DFT results

tiemannite (mercury selenide), (110)-oriented surface, 6.6 Å thick film | DFT-HSE06 | computed Eg (direct) 1.448 eV; vs experiment: bulk HgSe (F-43m): band gap = 0.0 eV (zero-gap material)
(110)-oriented HfNbCN surface (P4/mmm, No. 123), 9.0 Å thick film | DFT-PBE | mean NN distance 2.166 Å | slab thickness d between the centres of the outermost atoms 6.952 Å | shortest nearest-neighbor distance 2.043 Å